First-principles data

At the GGA-PBEsol level, Nb3Ta4C7 (space group No. 160) shows a formation energy from the elements of -0.66 eV/atom.